Calculated properties

Within DFT (PBEsol), Pca2₁ ZrO2 with 6.25% Sc on cation sites, compensated by vacancies on 1.56% of O sites ((001) film, -2% epitaxial strain, one Zr30Sc2O63 SQS supercell) (remark: not checked against measurements) is found to have an average low-frequency dielectric constant at constant strain of 24.7, a static dielectric constant normal to the film at fixed strain of 27.8, an ε∞ (mean) of 5.46, a static dielectric constant along the long a axis at fixed strain of 20.9, an εb at fixed strain (static) of 25.4 and an εcc(0) at fixed strain, c being the polar axis of 27.8.
Within DFT-LDA, wurtzite GaN with Sc on 41.7% of the cation sites ((0001) film at -1% biaxial strain, one quasi-random Ga28Sc20N48 cell, uniform polarization reversal through the layered hexagonal structure) (remark: not checked against measurements) is found to have a polarisation switching barrier of 306.1 meV per formula unit and an E_reversed − E_initial (dopants fixed in place) of -1.6 meV per formula unit.
Within DFT (r2SCAN), an O atom (bonded to 2 In and 1 Ga at 1.84 to 2.13 Å) in amorphous InGaZnO4 quenched at 270 K/ps (melt-quench model no. 8, without defects) (remark: such values missed their lab check; a learned potential made the glass) is found to have a ¹⁷O quadrupolar coupling constant C_Q of 5.09 MHz and a quadrupole asymmetry parameter η of 0.42.
the gas-phase reaction ZnMeCl → ZnMe + Cl was studied in r2SCAN-D4//PBE0-D3(BJ), where its bond strength as the dissociation enthalpy at T = 298 K equals 455.0 kJ mol⁻¹.
C on Si's site next to a vacancy of Si in diamond cubic Si (space group Fd-3m) (charge -1, spin 1/2, about Cs symmetry, nucleus: Si with 3 Si at 2.33 to 2.34 Å, with the most spin) was studied in PBEsol on HSE06 geometries (remark: the isotropic part lacks core polarization), where its ²⁹Si Fermi contact term equals -233 MHz and its anisotropic part b of the silicon-29 hyperfine interaction (where A∥ = a + 2b) equals -42.5 MHz.
Within DFT (PBEsol), Ni4Ta5P4 (space group I4/m, tetragonal) (r2SCAN-relaxed structure) is found to have a ρλ along the a axis at constant λ of 25.1 ×10⁻¹⁶ Ω m², a ρλ along the c axis at constant λ of 21.1 ×10⁻¹⁶ Ω m² and a ρλ (constant λ, from direction-averaged σ) of 23.6 ×10⁻¹⁶ Ω m².
The reaction O-H* + MoO2Cl2 → O-MoO2Cl* + HCl (first ligand exchange) on TiN(111), with a full layer of O in the places of the next N, and H on one O in three (0.93 nm² cell) was studied in r2SCAN+rVV10 (remark: not checked against measurements), where its overall reaction energy, from separated reactants to separated products equals -0.26 eV, its reaction energy from separated reactants to separated products, best site found equals -0.31 eV, its pre-desorption reaction energy, from separated reactants to adsorbed products equals -0.72 eV and its E_des (product) equals 0.45 eV.
An O atom (bonded to 2 Si at 1.62 to 1.63 Å with an angle of 148°; 4.8 Å into the amorphous SiO2 from the interface) in a stack of relaxed-Si0.5Ge0.5(001)/SiO2 heterostructure was studied in r2SCAN ΔSCF on HSE06 geometries (remark: atoms' shifts narrowly missed their lab check; one small model of the interface; the alloy is an ordered stand-in), where its ΔBE(O 1s) vs. the amorphous SiO2 interior mean equals 0.05 eV.